Task: estimate the r²SCAN+rVV10 result for single F atom, free-standing graphene, 21.8° tilt grain boundary of 5- and 7-rings (where the atom lands).
Answer: harmonic wavenumber of the guest with the sheet held still (highest mode) 524 cm-1, harmonic wavenumber of the guest with the sheet held still (2nd highest mode) 251 cm-1 and harmonic wavenumber of the guest with the sheet held still (3rd highest mode) 220 cm-1

Q: What does HSE06 give for Ru in an interstitial position in O3 Pb1 Zr1 [Pbam, #55] (atoms exchanged with reservoirs of the pure elements) (remark: a lower state may be missing; a hybrid suits this metal reservoir poorly; not checked against measurements)?
A: The formation energy with Fermi level at valence band top (charge 0) is 2.75 eV, the formation energy with Fermi level at valence band top (charge -2) is 9.29 eV and the formation energy with Fermi level at valence band top (charge -4) is 16.69 eV.